{"formula": "SrLi2SiTe4", "sg": "I-42m, tetragonal", "case": "biaxial ε_∥ = +2.4%, (001) plane", "xc": "HSE06 hybrid DFT", "theoretical band gap [eV]": 1.35}
{"formula": "K2PBr5", "sg": "I4mm, tetragonal", "xc": "r2SCAN meta-GGA", "density [g/cm³]": 3.126, "mean distance to the nearest neighbour [Å]": 2.740, "lattice constant a [Å]": 7.730, "lattice constant c [Å]": 9.045, "mean distance from the Br site to its first shell of neighbours [Å]": 2.520}
{"formula": "lead nickel tin oxide (PbNi2Sn2O7)", "sg": "I4/mmm, tetragonal", "xc": "DFT (PBEsol)", "remark": "not the ground state", "transverse speed of sound in a polycrystal [km/s]": 2.926, "elastic Debye temperature [K]": 427.3}
{"formula": "Rb3Sc2AlSb3H3", "sg": "R3, rhombohedral", "xc": "DFT (PBEsol)", "mean electronic relative permittivity": 6.616, "long-wavelength refractive index (mean over directions)": 2.572}
{"formula": "Sr2STe", "sg": "R-3m, rhombohedral", "case": "at the lattice parameters of Ca2STe", "xc": "HSE06 hybrid DFT", "theoretical band gap [eV]": 1.90}
{"formula": "Zn6S5O", "sg": "Pm", "xc": "MACE-MPA-0 (machine-learned potential)", "energy of formation [eV/atom]": -0.89}
{"formula": "Ca2Rh2Hg intermetallic", "sg": "Immm, orthorhombic", "xc": "DFT (PBEsol)", "remark": "without LO-TO splitting", "top optical phonon [cm-1]": 217}
{"formula": "calcium molybdenum oxide (CaMo2O4)", "sg": "I4_1/amd, tetragonal", "case": "under uniaxial strain of +1.2% in the [100] direction", "xc": "DFT (PBEsol)", "volume [Å³/atom]": 11.4}